At the revTPSS level, Ru$_2$Ni$_3$Al$_2$Si$_3$ in Amm2, no. 38 (remark: doubtful: it includes the strain energy of another functional's geometry) shows an E$_{mix}$ (ref. Ru$_2$Ni$_3$Al$_5$ and Ru$_2$Ni$_3$Si$_5$, both Cmmm) of -61.03 meV per atom.